amorphous Hf56Al24Y20 oxynitride with 17% N was studied in r2SCAN+rVV10 (remark: a learned potential made the glass), where its ε∞ equals 4.39 and its static dielectric constant κ equals 19.1.